DFT results

Formula & Space group & Case & Functional & Remark & Result & experimental value \\
\hline
Ga2Al2PSb3 (010) & Cm & film thickness 4.2 Å & HSE06 & - & theoretical band gap 2.10 eV & - \\
MnIr3 & I4/mmm & neutral Ir vacancy (site 1 of 2), 32-atom cell & r2SCAN & - & mean outward shift of the defect site's first shell of neighbours -0.016 Å; largest shift of a host atom 0.090 Å & - \\
CrCo2Ge Heusler alloy (110) & - & film thickness 4.0 Å & BEEF-vdW & - & work function 4.68 eV & - \\
Cu2MgZnP4O14 & C2 & - & MACE-MPA-0 (machine-learned potential) & - & highest zone-centre vibration of the computed cell 1096 cm⁻¹; energy of mixing from CuZnP2O7 and CuMgP2O7 in the C2/c structure -0.916 meV/atom & - \\
CrMn2C & Cmcm & neutral missing C atom, 24 atoms per supercell, pure elements as reference & PBEsol & - & defect formation energy 1.01 eV & - \\
Mg2HgZn2Se5 (100) & I-4m2 & film thickness 6.2 Å & PBEsol+D3 & - & ionization energy 5.36 eV & - \\
La5Ga2Sn & I4/mcm & neutral Sn on the Ga site, 32 atoms per supercell, pure elements as reference & SevenNet-0 (machine-learned potential) & - & defect formation energy -0.56 eV & - \\
Ni2BiSbAsP & P21 & - & r2SCAN & - & theoretical band gap 0.00 eV & - \\
BaAlP2O8 & P-3m1 & neutral H interstitial, 36-atom cell, from the pure elements & PBEsol & - & defect formation energy -1.50 eV & - \\
Ga2AlB2P5 & Cm & - & HSE06 & - & onset of strong absorption (10 per μm) 3.733 eV; reflectance at 589 nm 27.20 %; refractive index at 589 nm 3.180; extinction coefficient at 589 nm 0.005; refractive index at 193 nm 2.624; extinction coefficient at 193 nm 3.433 & - \\
MoO3-II & - & Co substituting for Mo, 1 out of 8 & r2SCAN+rVV10 & - & lattice constant a 3.884 Å; lattice constant b 3.663 Å; lattice constant c 7.028 Å; mean distance from the doped site to its 4 nearest neighbours 1.778 Å; change in volume per atom -1.604 % & - \\
LaCo2P2 & P4/nmm & - & HSE06 & doubtful: it includes the strain energy of another functional's geometry & energy of formation -0.89 eV/atom & - \\
RbLiSnF6 & P312 & neutral H interstitial, 27 atoms per supercell, pure elements as reference & SevenNet-l3i5+D3(BJ) (machine-learned potential) & - & defect formation energy 1.31 eV & - \\
BSe & P-3m1 & freestanding sheet, 3 monolayers & r2SCAN+D4 & - & cleavage energy 0.22 J/m2 & - \\
Sr2Mg6Sn3 & P31m & neutral Sn on the Mg site (10-fold site), 33-atom supercell & PBEsol & - & density of states within about 0.4 eV of the Fermi level 0.318 states/eV per atom & - \\
AgTl3Te2 & P21/c & neutral Te on the Ag site, 24 atoms per supercell, pure elements as reference & PET-OMAD-S (machine-learned potential) & - & defect formation energy 0.70 eV & - \\
HgZn2Se3 & P3m1 & - & LDA & - & theoretical gap between filled and empty levels 0.000 eV & - \\
CoPt3 & Pm-3m & V substituting for Co, 1 in 8 & LDA & doubtful: it includes the strain energy of another functional's geometry & substitution energy -1.77 eV & - \\
Ni3CuAl2 & P4/mmm & - & LDA & - & density of states within about 0.2 eV of the Fermi level 0.502 states/eV per atom & - \\
Zr3AlO & Cmcm & - & EV93 & - & density of states within about 0.4 eV of the Fermi level 0.591 states/eV per atom & - \\
GaAl6P4As3 & R3m & neutral Al vacancy (site 3 of 6), 42-atom cell & r2SCAN+D4 & - & net spin moment of the cell 3 μB; largest spin moment on one atom 0.402 μB & - \\
PuRuB4 & Cmmm & W substituting for Pu, 1 out of 4 & LDA & not the ground state & density of states within about 0.4 eV of the Fermi level 0.779 states/eV per atom; spin polarisation near the Fermi level 58.36 %; net spin moment of the cell 12.61 μB; largest spin moment on one atom 3.973 μB & - \\
ZrPtIn & F-43m & - & BEEF-vdW & doubtful: the average over energy may be far from the value at the Fermi level itself, and can even change the other way & density of states within about 0.4 eV of the Fermi level 1.236 states/eV per atom & - \\
Ba4Na4SeS3F4 & I4mm & - & HSE06 & - & volume 23.0 Å³/atom & - \\
TiW2Mn & F-43m & - & WC & - & density of states within about 0.4 eV of the Fermi level 0.664 states/eV per atom & - \\
Ag2SnSTe2 & Cmc21 & - & PET-OMat-S (machine-learned potential) & - & bulk modulus 39 GPa & - \\
IrCo3Ag3Cu & P-4m2 & - & r2SCAN & - & density of states within about 0.4 eV of the Fermi level 0.682 states/eV per atom; spin polarisation near the Fermi level -61.74 %; largest spin moment on one atom 2.094 μB & - \\
ScInO3 & R-3 & - & r2SCAN & - & lattice constant a 5.476 Å; lattice constant c 15.19 Å & - \\
Sr2Cu4AsSb3 & P-4m2 & neutral missing Cu atom (site 2 of 3), 30-atom supercell & HISS & - & density of states within about 0.4 eV of the Fermi level 0.273 states/eV per atom & - \\
In3Al2N2P3 (100) & Imm2 & film thickness 3.8 Å & r2SCAN+D3(BJ) & - & ionization energy 5.26 eV & - \\
MnFeAs & F-43m & - & LDA & doubtful & density of states within about 0.4 eV of the Fermi level 0.772 states/eV per atom; spin polarisation near the Fermi level 91.94 %; largest spin moment on one atom 3.242 μB & MnFeAs (tetragonal, P4/nmm): ordered moment = 3.6 μB (for Mn, 290 K) \\
arsenopyrite-type FeAsTe (010) & - & film thickness 12.1 Å & r2SCAN & - & surface energy 1.05 J/m2 & - \\